Simulation summary

pristine TiN(100), reaction MoCl5 → MoCl4* + Cl* at a full inhibitor layer of phenol (bound by phenol → C6H5O* + ½ H2; 5.6 per nm²), lateral cell area: 1.78 nm²
functional: optB88-vdW//r2SCAN+rVV10
remark: not checked against measurements; the top may be a constrained point on the way into the layer
transition-state level, with the zero of energy at the separated reactants: 3.96 eV
increase in TS energy caused by the inhibitor, relative to the uninhibited surface, each at its best site: 9.03 eV

clean Ru(0001) surface, reaction CoCp2 → C10H9Co* + H* (by C-H scission; CoCp2 = bis(cyclopentadienyl)cobalt) at a full inhibitor layer of aniline (bound by aniline → C6H6N* + ½ H2; 1.9 per nm²), less one molecule per cell,, lateral cell area: 1.57 nm²
functional: rev-vdW-DF2//r2SCAN+rVV10
remark: not checked against measurements
transition-state level, with the zero of energy at the separated reactants: -1.07 eV
activation energy E<sub>a</sub> referenced to the adsorbed state: 0.24 eV
increase in TS energy caused by the inhibitor, relative to the uninhibited surface, each at its best site: 0.37 eV
reaction energy before product desorption, relative to the separated reactants: -1.99 eV

methylated amorphous SiO2 (a model of SiOCH), with 2.8 Si-CH3 and 1.4 OH per nm², reaction O-H* + Ru(tmm)(CO)3 → O-Ru(CO)3(tmm·H)* (Ru(tmm)(CO)3 = tricarbonyl(trimethylenemethane)ruthenium) at a full inhibitor layer of 1,3-diisopropylimidazol-2-ylidene (bound by IiPr + H* → C9H17N2*; 0.7 per nm²), 1.45 nm² cell
functional: optB88-vdW//r2SCAN+rVV10
remark: not checked against measurements; one patch of a glass that a learned potential made; the slab may have a lower form
transition-state level, with the zero of energy at the separated reactants: 1.87 eV
activation energy E<sub>a</sub> referenced to the adsorbed state: 2.63 eV
increase in TS energy caused by the inhibitor, relative to the uninhibited surface, each at its best site: 1.65 eV
reaction energy before product desorption, relative to the separated reactants: 0.84 eV

clean Cu(111) surface, reaction Ru(EtCp)2 → C14H17Ru* + H* (by C-H scission; Ru(EtCp)2 = bis(ethylcyclopentadienyl)ruthenium) at a full inhibitor layer of butyltrihydroxysilane (bound by Si(nBu)(OH)3 → SiC4H11O3* + ½ H2; 5.4 per nm²), less one molecule per cell,, lateral cell area: 1.48 nm²
functional: optB88-vdW//r2SCAN+rVV10
remark: not checked against measurements; a higher saddle may lie on the way; an unconfirmed saddle; the inhibitors move aside, over an unknown barrier; the reference layer relaxed to a lower form
transition-state level, with the zero of energy at the separated reactants: 2.33 eV
activation energy E<sub>a</sub> referenced to the adsorbed state: 3.10 eV
increase in TS energy caused by the inhibitor, relative to the uninhibited surface, each at its best site: 2.15 eV

Mo(110)-(2×1)-O (0.5 ML, threefold hollow sites), reaction Ru(tmm)(CO)3 → Ru(CO)3* + tmm* (Ru(tmm)(CO)3 = tricarbonyl(trimethylenemethane)ruthenium), lateral cell area: 1.12 nm²
functional: RPBE//r2SCAN+rVV10
remark: r2SCAN+rVV10 missed its lab check on barriers; crowded by its periodic images
transition-state level, with the zero of energy at the separated reactants: 2.24 eV
highest barrier measured from an on-path minimum: 0.99 eV

W(110)-(2×1)-O (0.5 ML, threefold hollow sites), reaction [C2H6N]* + Ru(EtCp)2 → EtCp* + [C2H6N]Ru(EtCp) (Ru(EtCp)2 = bis(ethylcyclopentadienyl)ruthenium) at a full inhibitor layer of (dimethylamino)trimethylsilane (bound by SiMe3(NMe2) → SiC3H9* + C2H6N*; 1.2 per nm²), lateral cell area: 1.70 nm²
functional: optB88-vdW//r2SCAN+rVV10
remark: not checked against measurements; an inhibitor lifts off the surface, over an unknown barrier; from a constrained structure, not a true saddle
transition-state level, with the zero of energy at the separated reactants: 2.46 eV
activation energy E<sub>a</sub> referenced to the adsorbed state: 3.76 eV

m-HfO<sub>2</sub>(-111) with surface hydroxyls present as bridging OH (2.3 nm⁻²) and terminal OH (2.3 nm⁻²), reaction O-H* + MoF6 → O-MoF5* + HF (with that O pulled off the surface), lateral cell area: 1.31 nm²
functional: optB88-vdW//r2SCAN+rVV10
remark: r2SCAN+rVV10 missed its lab check on barriers; a lower path may exist
transition-state level, with the zero of energy at the separated reactants: -1.53 eV